According to r2SCAN+rVV10 with dielectric-dependent hybrid r2SCAN band edges, a film of tetragonal CuGaSe2(110) on tetragonal MgSiAs2(110) (remark: this method missed its lab check) has a barrier height for holes going from the film to the substrate of 0.31 eV and a barrier height for electrons going from the substrate to the film of -0.35 eV.
At the r2SCAN with hybrid band edges level, the a-Nb0.9Mg0.1O2.35/GaN insulator-semiconductor interface (remark: a learned potential made the glass; this method failed a lab check: barrier for electrons) shows a barrier height for electrons going from the semiconductor to the insulator of 1.099 eV.
At the r2SCAN+rVV10 with HSE06 band edges level, cubic NbN(100) on half-Heusler HoNiSb(100) (remark: this method failed a lab check: a barrier's change between two metals on one substrate; 4f levels left out) shows a Schottky barrier Φn of 0.07 eV and a Schottky barrier Φp of 0.35 eV.
According to r2SCAN+rVV10, monoclinic YNbO4(010) on top of wurtzite-derived Zn2PN3(100) has a work of interfacial separation of 1.75 J/m^2, a shortest interfacial contact distance of 1.93 Å and a dipole potential step across the interface of 0.79 eV.
At the r2SCAN+rVV10 level, P-3m1 Ta2C(0001) on P6/mmm TaB2(0001) shows a work of interfacial separation of 6.78 J/m^2, a shortest interfacial contact distance of 3.00 Å and a contact potential difference Φ(film) − Φ(substrate) of 0.15 eV.
According to r2SCAN+rVV10, hexagonal WN(0001) on top of CaF2-type NiSi2(111) has a work of interfacial separation of 4.16 J/m^2, a shortest interfacial contact distance of 2.39 Å and a contact potential difference Φ(film) − Φ(substrate) of 0.59 eV.
At the r2SCAN with HSE06 band edges level, a Na contact on InAlAs2(001) (remark: this method failed a lab check: a barrier's change between two contacts on one III–V crystal; this method failed a lab check: a barrier's change between two nitrides or other such compounds on Si or Ge) shows a Schottky barrier Φn of 0.66 eV and a Schottky barrier Φp of 0.70 eV.
At the dielectric-dependent PBE0 level, the a-B0.6Tm0.4O1.5/4H-SiC insulator-semiconductor interface (remark: a learned potential made the glass; 4f levels left out) shows a computed electronic band gap of the insulating layer of 7.629 eV.
According to r2SCAN+rVV10, a Ni(001)/corundum-structured Ga2O3(01−12) stack (remark: this method failed a lab check: a work of adhesion's change between two substrates) has a work of separation (WoS) of 1.99 J/m^2, an adhesion energy Wad (capped at twice the metal's surface energy) of 1.99 J/m^2 and an equilibrium contact angle of 109 deg.
According to HSE06 hybrid DFT, As substituting for Si at the TiN(111)/Si(111) interface (1.95×10¹⁴ atoms/cm²) (remark: a lone dopant may differ; an idealized interface; the same calculation in r2SCAN failed its lab check) has a Schottky barrier height for electrons, φBn of 0.61 eV and a hole Schottky barrier height of 0.54 eV.
At the r2SCAN+rVV10 level, a Rh(111)/NiSi(011) stack (remark: this method failed its lab check) shows a work of separation (WoS) of 4.39 J/m^2, an adhesion energy Wad (capped at twice the metal's surface energy) of 4.39 J/m^2 and an equilibrium contact angle of 50 deg.
At the r2SCAN+rVV10 level, trigonal PtSe2(0001) on top of cubic SrTe(100) shows a shortest interfacial contact distance of 3.43 Å and a dipole potential step across the interface of 0.71 eV.
At the r2SCAN+rVV10 with HSE06 band edges level, P-4m2 InGaP2(112) [zincblende (110)] on P-4m2 AlInP2(112) [zincblende (110)], fit 2 (remark: not checked against measurements) shows a barrier height for holes going from the film to the substrate of 0.29 eV and a barrier height for electrons going from the substrate to the film of -0.11 eV.
At the r2SCAN+rVV10 level, a Sn(100)/polar orthorhombic hafnia-structured ZrO2(100) stack shows an interfacial distance of 2.19 Å.
According to r2SCAN meta-GGA, Tl on GaAs(110) has an interface energy E_int of 0.69 J/m^2.
At the r2SCAN+rVV10 level, CrB-type NiB(010) on top of rhombohedral KPrO2(10-14) (remark: this method failed a lab check: work of separation) shows a work of interfacial separation of 0.77 J/m^2.
According to r2SCAN meta-GGA, a PdSn3 contact on AlGaN2(10-10) has an interface energy E_int of 1.49 J/m^2.
According to r2SCAN+rVV10, F-43m ZnS(110) on C2/c SnNb2O6(100) has a work of interfacial separation of 0.38 J/m^2, a shortest interfacial contact distance of 1.98 Å and a dipole potential step across the interface of 1.47 eV.
At the r2SCAN meta-GGA level, crystalline Mo3Ti on amorphous ZrO2 (remark: a learned potential made the glass) shows a vacuum work function of the electrode cleaved from the insulator of 4.513 eV and a rigid work of separation of 2.962 J/m^2.
At the r2SCAN meta-GGA level, a TiSi2 contact on AlAs(001) shows an interface energy E_int of 1.51 J/m^2.
At the r2SCAN with HSE06 band edges level, a-ZrO2 covered by crystalline NbPd, with 4.5 O/nm² at the interface (remark: a learned potential made the glass; doubtful) shows a Schottky barrier Φp of 3.681 eV.
At the r2SCAN+rVV10 level, TiSi2(111) [Fddd] on top of orthorhombic CoGe2(111) shows a work of interfacial separation of 2.27 J/m^2, a shortest interfacial contact distance of 2.10 Å and a contact potential difference Φ(film) − Φ(substrate) of -0.08 eV.
According to r2SCAN+rVV10 with HSE06 band edges, a film of cubic RuSi(110) on cubic CaF2(110) has a barrier height for holes going from the film to the substrate of 6.01 eV and a barrier height for electrons going from the substrate to the film of -2.78 eV.
At the r2SCAN+rVV10 with HSE06 band edges level, hexagonal NdGa2(0001) on rhombohedral Al2O3(0001) (remark: this method failed a lab check: a barrier's change between two metals on one substrate; 4f levels left out) shows a Schottky barrier Φn of 2.60 eV and a Schottky barrier Φp of 5.59 eV.